Computed values

formula; space group; system; theory; remark; result
monoclinic HfO2; -; N–Ti defect pair (N_O–Ti_Hf), charge 0, spin 1/2, on the O site with 3 Hf at a mean 2.08 Å, about C1 symmetry, nucleus: O with 1 Ti at 1.87 Å and 2 Hf at 2.12 to 2.19 Å, 2.65 Å from the atom with the most spin; r2SCAN on HSE06 geometries; this charge is never the stable one; "quadrupole coupling eQVzz/h of ¹⁷O -1.31 MHz; net spin on the atom (in its Voronoi cell) 0.064 electrons"
monoclinic ZrO2; P21/c; Si–O defect pair (Si_Zr–O_i), charge +1, spin 1/2, about C1 symmetry, nucleus: O with 4 Zr at 2.13 to 2.27 Å, 3.62 Å from the atom with the most spin; r2SCAN on HSE06 geometries; -; "quadrupole coupling eQVzz/h of ¹⁷O -0.81 MHz; net spin on the atom (in its Voronoi cell) 0.021 electrons"
beta-Ga2O3; C2/m; substitutional Li impurity at the Ga site, charge 0, spin 1, on the Ga site with 4 O at a mean 1.84 Å, about C1 symmetry, nucleus: O with 1 Li at 1.97 Å and 2 Ga at 2.02 Å, with the most spin; r2SCAN on HSE06 geometries; -; "quadrupole coupling eQVzz/h of ¹⁷O -13.2 MHz; net spin on the atom (in its Voronoi cell) 0.848 electrons"
hafnon (HfSiO4); -; B–Si defect pair (B_Si–Si_Hf), charge 0, spin 1/2, about C1 symmetry, nucleus: O with 1 Si at 1.68 Å and 1 Hf at 2.49 Å, with the most spin; hybrid DFT (HSE06); "a lower, rearranged state exists; the sign means little, as η is near 1"; "quadrupole coupling eQVzz/h of ¹⁷O 11.3 MHz; field-gradient asymmetry η 0.91"